First-principles data

Task: estimate the PBE+D3(BJ) result for ordered In₀.₂₅Ga₀.₇₅Se₀.₂₅S₀.₇₅ (space group P3m1, no. 156) ((0001)-plane biaxial strain: +0.8%).
Answer: lowest optical phonon at the zone centre (negative if imaginary) 18.07 cm⁻¹

Task: estimate the MACE-MPA-0+D3(BJ) (machine-learned potential) result for TiSn₂S₅Se (space group P3m1, no. 156).
Answer: lowest optical phonon at the zone centre (negative if imaginary) 24.09 cm⁻¹

Q: What does MACE-MPA-0 (machine-learned potential) give for La₅LuO₉ (space group R3, no. 146)?
A: The lowest optical phonon at the zone centre (negative if imaginary) is 61.06 cm⁻¹.

Q: What does MACE-MPA-0 (machine-learned potential) give for ZnSiSb2 (space group R3m)?
A: The lowest optical phonon at the zone centre (negative if imaginary) is 43.09 cm⁻¹.

Task: estimate the PET-MAD-S 1.6+D3(BJ) (machine-learned potential) result for β-gallium monoselenide ((0001) biaxial strain, ε_∥ = +2.4%, ε_⊥ = 0).
Answer: lowest optical phonon at the zone centre (negative if imaginary) 17.46 cm⁻¹

Q: What does PBE+D3(BJ) give for NaAuTe (space group P6₃/mmc, no. 194) (under uniaxial strain of +1% in the [0001] direction)?
A: The lowest optical phonon at the zone centre (negative if imaginary) is -32.47 cm⁻¹.

Task: estimate the DFT-PBEsol result for ordered Sn₀.₂₅Ge₀.₇₅ (space group P3m1, no. 156) (shear strain of +3% between the [1-100] and [11-20] directions).
Answer: lowest optical phonon at the zone centre (negative if imaginary) 36.63 cm⁻¹

Task: estimate the DFT-r2SCAN result for hafnium(IV) selenide (space group P2₁/c, no. 14) ((100)-plane biaxial strain: +1%).
Answer: lowest optical phonon at the zone centre (negative if imaginary) 49.74 cm⁻¹

Task: estimate the EAM (force field) result for NiCu2Al (space group F-43m) (at 1.5 GPa).
Answer: lowest optical phonon at the zone centre (negative if imaginary) 173.8 cm⁻¹

Q: What does MACE-MPA-0 (machine-learned potential) give for Nb₃WNi₄Si₄ (space group Pm, no. 6)?
A: The lowest optical phonon at the zone centre (negative if imaginary) is 100.1 cm⁻¹.

Q: What does DFT-PBEsol give for zinc-blende SiGe (space group F-43m) (+3.6% biaxial strain in the (110) plane, other dimensions held)?
A: The lowest optical phonon at the zone centre (negative if imaginary) is 370.4 cm⁻¹.

Task: estimate the SevenNet-0+D3(BJ) (machine-learned potential) result for VCr₂AlO₆ (space group R3, no. 146) (remark: not the ground state).
Answer: lowest optical phonon at the zone centre (negative if imaginary) 188.6 cm⁻¹

Task: estimate the DFT-PBEsol result for ZrNbCN (space group P4/mmm, no. 123) (under uniaxial strain of -1% in the [001] direction).
Answer: lowest optical phonon at the zone centre (negative if imaginary) 205.1 cm⁻¹

Q: What does PBEsol+D3 give for PbSiCl₆ (space group P312, no. 149)?
A: The lowest optical phonon at the zone centre (negative if imaginary) is -47.28 cm⁻¹.

Task: estimate the PET-MAD-S 1.6 (machine-learned potential) result for PbSnBi₂ (space group P-6m2, no. 187).
Answer: lowest optical phonon at the zone centre (negative if imaginary) -67.87 cm⁻¹

Task: estimate the DFT (LDA) result for a freestanding sheet of ordered In₀.₅Ga₀.₅Se.
Answer: lowest optical phonon at the zone centre (negative if imaginary) 44.38 cm⁻¹